Calculated properties

(010) monoclinic Rb$_2$Se$_5$ surface [C2/m], 21.2 Å thick film by MGGAC => ionization energy 4.6 eV
Ti3Ir2CuGaAl2 [Amm2], neutral Ga-on-Al antisite, 27-atom cell by r2SCAN+SOC => density of states within about 0.4 eV of the Fermi level 0.479 states/eV per atom
trigonal Sc$_6$WSb$_2$ [P31m], point defect $\mathrm{Y_{Sc}}$ (11-fold site), 1-in-18 replacement by HSE (remark: doubtful: it includes the strain energy of another functional's geometry) => substitution energy -0.3 eV
(010) orthorhombic LaZnAl surface [Pnma], 9.3 Å thick film by r2SCAN+SOC => work function 3.4 eV
hexagonal NaCaLuH$_6$ [P$\bar{6}$] by HSE => calculated widest gap near the Fermi level 4.247 eV, calculated gap between filled and empty levels 4.247 eV
rutile SnO2 [P42/mnm], Ag substituting for Sn, 1 in 8 by r2SCANh => calculated gap between filled and empty levels 0.000 eV
orthorhombic La$_3$AlO$_6$ [Cmc2$_1$], point defect $\mathrm{H_{O}}$ (site 3 of 4), 1-in-24 replacement by r2SCAN+D3(BJ)-ATM => net spin moment of the cell 1 μB, largest spin moment on one atom 0.053 μB
triclinic Sn$_3$S$_3$Se$_2$Te [P1], point defect $\mathrm{I_{Te}}$, 1-in-4 replacement by DFT-LDA (remark: doubtful: it includes the strain energy of another functional's geometry) => substitution energy -1.0 eV
(110) tetragonal MnFePtNi$_3$ surface [P4mm], 3.7 Å thick film by HSE => magnetic moment 1.8 μB per atom
(010) orthorhombic Sc$_2$HfNiCu$_2$Al$_3$ surface [Amm2], 12.0 Å thick film by r2SCAN+rVV10 => surface energy 2.1 J/m²
orthorhombic FeB [Cmcm], point defect $\mathrm{Rh_{Fe}}$, 1-in-12 replacement by HSE => density of states within about 0.4 eV of the Fermi level 0.271 states/eV per atom, spin polarisation near the Fermi level -12.25 %, net spin moment of the cell 28.94 μB, largest spin moment on one atom 2.936 μB
monoclinic ordered InSbSe$_{1.5}$Te$_{1.5}$ [C2/m], two-dimensional crystal, layer number N = 1 by HSE06+D3(BJ) => work function 5.6 eV
(110) tetragonal YSc$_2$Al surface [P4mm], 9.4 Å thick film by HSE => calculated band gap 0.0 eV
rhombohedral Fe$_4$CoGa$_2$ [R$\bar{3}$m], point defect $\mathrm{Mn_{Fe}}$ (next to 3 Co, 7 Fe and 4 Ga), 1-in-16 replacement by HSE => density of states within about 0.4 eV of the Fermi level 0.306 states/eV per atom, spin polarisation near the Fermi level -34.56 %, net spin moment of the cell 52.35 μB, largest spin moment on one atom 3.846 μB
In4Ga2Te3Se3 [Cm], sheet, 1 layer by PET-OMat-S+D3(BJ) (machine-learned potential) => formation energy -0.3 eV per atom
(010) monoclinic FeBi$_2$F$_8$ surface [C2/m], 3.7 Å thick film by GGA-PBEsol => magnetic moment 0.4 μB per atom
YbPdCu4 [F-43m], Pt substituting for Cu, 1 in 16 by PET-OMat-S (machine-learned potential) => substitution energy -1.1 eV
tetragonal Mn$_4$RhCo$_3$ [I4/mmm] by PBEsol+DMFT => calculated band gap 0.0 eV
(10$\bar{1}$1) rhombohedral VW$_8$Mo$_4$ surface [R$\bar{3}$m], 3.8 Å thick film by GAM => density of states within about 0.2 eV of the Fermi level 1.196 states/eV per atom
tetragonal Y$_5$Zn$_2$Bi [I4/mcm], point defect $\mathrm{Zr_{Y}}$ (14-fold site), 1-in-20 replacement by r²SCAN => density of states within about 0.4 eV of the Fermi level 0.846 states/eV per atom
TlSe-type In$_{0.5}$Ga$_{0.5}$Te, point defect $\mathrm{S_{Te}}$, doped with 25% sulfur by HSE => calculated widest gap near the Fermi level 0.228 eV, calculated gap between filled and empty levels 0.228 eV
orthorhombic PuNiC$_2$ [Amm2] by r²SCAN => calculated band gap 0.0 eV
rhombohedral TiCoAl$_2$ [R3m] by GGA-PBEsol => density of states within about 0.2 eV of the Fermi level 0.962 states/eV per atom, mean Fermi velocity 2.260 10⁵ m/s
hexagonal CsH [P$\bar{6}$m2] by r²SCAN => lattice constant a 4.314 Å, lattice constant c 3.935 Å
cubic Rb$_2$NaYCl$_6$ [Fm$\bar{3}$m] by HSE06@PBE => calculated band gap 6.5 eV
(100) tetragonal GdScGe surface [I4/mmm], 6.3 Å thick film by GGA-PBEsol => density of states within about 0.2 eV of the Fermi level 1.494 states/eV per atom, spin polarisation near the Fermi level 0.73 %, largest spin moment on one atom 7.249 μB
MgV2O5 [Cmcm], Cd substituting for V, 8.33% Cd by GGA-PBEsol => lattice constant a 3.640 Å, lattice constant b 9.984 Å, lattice constant c 10.94 Å, mean distance from the doped site to its nearest neighbour 2.127 Å, change in volume per atom -1.198 %
(100) monoclinic CaLa$_2$Ru surface [C2/m], 12.6 Å thick film by rev-vdW-DF2 => calculated band gap 0.0 eV
(100) tetragonal BaMgBiF surface [P4/nmm], 13.9 Å thick film by r²SCAN => surface energy 0.6 J/m²
(11$\bar{2}$0) rhombohedral ZrInSeS surface [R3m], 5.4 Å thick film by PET-OMat-S (machine-learned potential) => surface energy 0.5 J/m²
trigonal Hf$_2$Ni$_4$ZnAl [P$\bar{3}$m1], point defect $\mathrm{Fe_{Al}}$, 1-in-4 replacement by MS1 => density of states within about 0.4 eV of the Fermi level 0.563 states/eV per atom, spin polarisation near the Fermi level -0.42 %, net spin moment of the cell 2.752 μB, largest spin moment on one atom 2.751 μB
rhombohedral Rb$_4$PbBr$_6$ [R$\bar{3}$c] by HSE12 => calculated widest gap near the Fermi level 5.172 eV, calculated gap between filled and empty levels 5.172 eV